Crystal  Case  Theory  Remark  Ratio of the out-of-plane polarization in the middle of the film to that of the bulk [%]
W/o-ZrO₂/W stack in short circuit ((001)-oriented Pca2_1 film, (110)-oriented metal)  single-domain, abrupt, 8 cation planes, bcc W strained to the film, polarization zero at cubic fluorite, top interface: 1/2 O out and 1/2 N in per outermost cation, polarization pointing at the top interface  r2SCAN+rVV10  not checked against measurements  94